Within PET-OMAD-S (machine-learned potential), SnSi3O8 (P2/m) is found to have a cell volume per atom of 8.9 Å3/atom.
Within PBE, monoclinic niobium diphosphide (NbP2) (C2/m) is found to have a heat of formation of -0.74 eV/atom.
Within r2SCAN, cubic cesium antimonide (Cs3Sb) (Fm-3m) (at 2 GPa) (remark: without LO-TO splitting) is found to have a highest-frequency Γ mode without LO–TO splitting of 89 cm⁻¹.
Within PBEsol, trigonal YInN2 (P3m1) is found to have a calculated direct band gap of 0.721 eV.